We ran phonons alone in PBEsol, at 300 K on IrZr (Pnma) and found that its electron mean free path λ (300 K) is 5.4 nm.